At the HSE06 hybrid DFT level, PbMnInCl5 (C2/c) shows a computed Eg (direct) of 4.16 eV and a computed E_gap with SO coupling of 3.67 eV.

According to HSE06 hybrid DFT, LiScOS (P21/c) has a computed Eg (direct) of 4.18 eV and a computed E_gap with SO coupling of 3.94 eV.

At the r²SCAN+rVV10 level, copper zirconium telluride (Cu4ZrTe4) (I-42m, tetragonal) shows a computed Eg (direct) of 1.56 eV and a computed E_gap with SO coupling of 1.24 eV.

According to HSE06 hybrid DFT, potassium lithium titanium oxide (KLiTiO3) (Cmcm, orthorhombic) has a computed Eg (direct) of 5.29 eV and a computed E_gap with SO coupling of 5.17 eV.

According to HSE06 hybrid DFT, ordered CaI1.5Br0.5 (P-3m1, trigonal) has a computed Eg (direct) of 4.81 eV, a computed E_gap with SO coupling of 4.52 eV and a computed direct band gap with SOC of 4.52 eV.

At the r²SCAN+U level, potassium manganese indium oxide (K2MnIn2O6) (C2/m, monoclinic) shows a computed Eg (direct) of 2.78 eV.

According to HSE06 hybrid DFT, C4H16N2O10 (P-1, triclinic) has a computed Eg (direct) of 6.32 eV and a computed E_gap with SO coupling of 6.30 eV.

According to HSE06 hybrid DFT, potassium barium orthophosphate (KBaPO4) (Pnma, orthorhombic) has a computed Eg (direct) of 6.91 eV and a computed E_gap with SO coupling of 6.91 eV.

According to HSE06 hybrid DFT, BaCaCuO3 (C2/m) has a computed Eg (direct) of 3.25 eV.

According to HSE06 hybrid DFT, chopinite magnesium orthophosphate has a computed Eg (direct) of 7.25 eV and a computed E_gap with SO coupling of 7.05 eV.

At the HSE06 hybrid DFT level, Y2Ag3SbSe6 (C2/m, monoclinic) shows a computed Eg (direct) of 1.62 eV, a computed E_gap with SO coupling of 1.11 eV and a computed direct band gap with SOC of 1.56 eV.

According to r²SCAN+U+rVV10, (NH4)2Cu(PO3F)2·2H2O (C2/m) has a computed Eg (direct) of 2.54 eV.